Simulation summary

According to r2SCAN with hybrid band edges, the Ge/a-Lu₀.₉Si₀.₁O₁.₅₅ interface (remark: a learned potential made the glass; this method failed its lab check) has a conduction band discontinuity (barrier for electrons) of 2.788 eV and a valence band discontinuity (barrier for holes) of 2.473 eV.